Computed values

| Compound | Space group | Theory | Real permittivity ε′ at 633 nm | Imaginary part of the dielectric constant at a wavelength of 633 nm |
|---|---|---|---|---|
| Au2 Mg3 Sr2 | C2/m, #12 | r²SCAN | -11 | 14 |
| Pb2 Pt3 Se2 | Cmcm, #63 | r²SCAN | 7.4 | 19 |
| Cu5 Pd1 Y6 | Cmmm, #65 | r²SCAN | -2.7 | 6.1 |
| WNiRhPt | I-4m2 | r²SCAN | 12 | 37 |
| Nb3 S6 Sb2 | P63/mcm, #193 | r²SCAN | 9.6 | 13 |
| Ni12 P7 Sr2 | P-6, #174 | r²SCAN | -4.2 | 16 |
| In3 Mg6 Ni1 | Pnnm, #58 | r²SCAN | -21 | 25 |
| Ga1 Mg6 Sn1 | P4/mmm, #123 | r²SCAN | -27 | 36 |
| Cu9 In2 Y1 | R-3m, #166 | r²SCAN | -12 | 17 |
| MgAg14Sn | P4/mmm | r²SCAN | -18 | 6.0 |
| In4 Mg3 Pd4 | Immm, #71 | r²SCAN | -16 | 16 |
| ScAg3 | Pmmn | r²SCAN | -4.8 | 15 |
| Al1 Ru3 Y2 | R-3m, #166 | r²SCAN | -5.3 | 22 |
| Ca3 La1 Mg4 | P4/mmm, #123 | r²SCAN | -7.8 | 11 |
| S3 Sc2 Zr1 | P63/mmc, #194 | r²SCAN | -8.7 | 9.8 |
| Au1 N4 Ti5 | R-3m, #166 | r²SCAN | -9.8 | 10 |
| Al9 Ru5 Y2 | I4/mmm, #139 | r²SCAN | 7.9 | 22 |
| VMoIrPt | Pmmm | r²SCAN | 3.9 | 43 |
| Ge3 Ir2 Tb3 | Cmcm, #63 | r²SCAN | 2.2 | 15 |
| Bi1 Ga2 In6 | C2/m, #12 | r²SCAN | -38 | 29 |
| In1 Pt1 Ru1 Zr1 | F-43m, #216 | r²SCAN | 8.6 | 23 |
| Co5 Fe2 Ir1 | I4/mmm, #139 | r²SCAN | -3.9 | 21 |
| Mg3 Pt1 Si2 Y3 | P-62m, #189 | r²SCAN | 0.36 | 21 |
| Al8 La1 Ni4 | I4/mmm, #139 | r²SCAN | 2.2 | 18 |